First-principles data

r2SCAN+rVV10 predicts that TiSe$_5$ (space group Cmcm, no. 63) (at a temperature of 300 K) (remark: metallic, and in good metals electrons carry most of the heat; the lattice part leaves out scattering by electrons, so may be too high) has a lattice thermal conductivity within one 100 nm grain (a) of 6.0 W/(m K), a lattice thermal conductivity within one 100 nm grain (b) of 0.51 W/(m K) and a lattice thermal conductivity within one 100 nm grain (c) of 2.3 W/(m K).
r2SCAN predicts that Ca2RhNbO6 (space group P21/c) has a rms displacement at 298 K (Nb, a) of 0.056 Å, a rms displacement at 298 K (Nb, b) of 0.055 Å, a rms displacement at 298 K (Nb, c) of 0.056 Å, a rms displacement at 298 K (O, a) of 0.077 Å, a rms displacement at 298 K (O, b) of 0.078 Å and a rms displacement at 298 K (O, c) of 0.079 Å.